Q: What does hybrid DFT (HSE06) give for F on O's site next to interstitial H in monoclinic HfO2 (P21/c) (charge +1, spin 1/2, on the O site with 3 Hf at a mean 2.08 Å, about C1 symmetry, nucleus: Hf with 7 O at 2.10 to 2.23 Å and 1 H at 2.34 Å, with the most spin) (remark: hardly checked against measurements for such a metal; this charge is never the stable one; the orbital term is left out, and may be large; the isotropic part lacks core polarization)?
A: The isotropic ¹⁷⁷Hf hyperfine coupling a is -11.0 MHz and the axial ¹⁷⁷Hf hyperfine coupling b (A∥ = a + 2b) is 7.39 MHz.

Task: estimate the DFT (r2SCAN) result for a Ga atom (neighbours O at 1.85, 1.93, 1.97 and 1.99 Å; H at 1.95 Å; nearest metal Zn at 2.90 Å; 1.95 Å from the defect) at interstitial H (charge 0; as H on metal; nearest metals Zn at 1.7 Å, Ga at 1.9 Å, Ga at 2.7 Å, Zn at 2.9 Å and Ga at 2.9 Å) in amorphous GaZnO_x (Ga/Zn = 1/2) (remark: a learned potential made the glass; the structure isn't a minimum in HSE06; this method's Ga and In couplings were 30 to 70% too small in two measured radicals; the isotropic part lacks core polarization; this form is never the stable one in HSE06).
Answer: isotropic ⁶⁹Ga hyperfine coupling -107 MHz, principal ⁶⁹Ga hyperfine value (smallest in size) -96.0 MHz, principal ⁶⁹Ga hyperfine value (middle in size) -111 MHz and principal ⁶⁹Ga hyperfine value (largest in size) -115 MHz

Task: estimate the detailed balance with unit sticking on rev-vdW-DF2 result for Al(C2H5)2F on Al-terminated Al3Ti(110) (remark: this method missed its lab check on binding energies; some starts fell apart, so it may be short-lived).
Answer: log10 of the desorption rate constant in s⁻¹ (200 °C) 3.8, log10 of the desorption rate constant in s⁻¹ (300 °C) 6.2 and log10 of the desorption rate constant in s⁻¹ (400 °C) 7.9

Task: estimate the r2SCAN+rVV10 with PBEsol's Born charges and ε∞ result for La/F co-substituted rutile TiO2 (1 Ti-site La and 1 O-site F per 16 f.u.) (most stable configuration found, fully relaxed cell, monoclinic Cm, parent rutile axes with a ≤ b, monodomain, constant strain, T = 0 K) (remark: this method missed its lab check; the rutile cell is partly reconstructed; the rutile cell can't hold a distortion that may lower it; the cell is polar, so this may be a frozen ferroelectric's response; undoped rutile TiO2 comes out much too soft).
Answer: mean static permittivity 168, static permittivity along a 146, static permittivity along b 147 and static permittivity along c 212

Q: What does harmonic transition-state theory on rev-vdW-DF2 give for scission of surface-bound CHCHCCHCH into surface-bound CHCHCCH and CH on Cu(111) (remark: this method missed its lab check on barriers)?
A: The log10 of the forward rate constant in s⁻¹ (200 °C) is -8.4, the log10 of the forward rate constant in s⁻¹ (300 °C) is -4.6, the log10 of the forward rate constant in s⁻¹ (400 °C) is -1.9 and the log10 of the backward rate constant in s⁻¹ (300 °C, per site at unit coverages) is 7.4.

Task: estimate the DFT (PBEsol) result for wz-AlN with a cation-site Yb concentration of 16.7% (fully relaxed, single Al40Yb8N48 SQS) (remark: the same calculation in r2SCAN+rVV10 missed its lab check).
Answer: optical permittivity perpendicular to c 5.04 and optical permittivity along c 5.25

Q: What does PBE0-D3(BJ)//ωB97X-D3(BJ) give for the addition channel of the gas-phase WO2Cl2 + SiH4 reaction leading to W(SiH3O)(OH)Cl2 (remark: not checked against measurements; strong spin-orbit coupling is left out)?
A: The activation enthalpy at 298 K (from separated reactants, singlet path) is 188.5 kJ/mol.

Q: What does HISS give for interstitial H in loosely packed, low-density amorphous InGaZnO4 (5.53 g/cm³) (averaged over sites, EF = CBM, ½H2 reference) (remark: a learned potential made the glass; not checked against measurements; some of its traps are shallow in r2SCAN, and may ionise in a larger cell)?
A: The formation energy (charge -1) is 0.12 eV.

Q: What does PBE0-D3(BJ)//ωB97X-D3(BJ) give for the gas-phase dissociative electron attachment e⁻ + CH2FCHF2 → CHF2 + CH2F⁻ (parent molecule: 1,1,2-trifluoroethane) (remark: not checked against measurements)?
A: The thermochemical threshold energy at 0 K is 3.80 eV.

Task: estimate the DD-RSH-CAM result for Cu_Cd in sphalerite-type cadmium telluride.
Answer: distance from the Cu atom to its nearest neighbour, Te (charge 0) 2.68 Å, displacement of the Cu atom from the lattice site (charge 0) 0.03 Å, distance from the Cu atom to its nearest neighbour, Te (charge -1) 2.63 Å and displacement of the Cu atom from the lattice site (charge -1) 0.03 Å

Q: What does DFT (r2SCAN) give for interstitial Mo in α-quartz GeO2 (P3121) (remark: the spin is unsure; a lower state may be missing)?
A: The local moment on the Mo atom (charge +1, in its PAW sphere) is 0.83 μB, the local moment on the Mo atom (charge 0, in its PAW sphere) is 1.70 μB, the local moment on the Mo atom (charge -1, in its PAW sphere) is 0.89 μB and the local moment on the Mo atom (charge -2, in its PAW sphere) is 1.56 μB.

Task: estimate the RPBE//r2SCAN+rVV10 result for the etch step (*Si)3SiF + H2O(g) → (*Si)2SiF(OH) + *SiH (H2O breaking the Si-Si back bond) on F-Si(111) surface with each top Si atom singly terminated (1.15 nm² surface cell) (remark: not checked against measurements).
Answer: adsorption energy before reaction (negative if bound) 0.26 eV and reaction energy (from the separated reactants to the product) 0.37 eV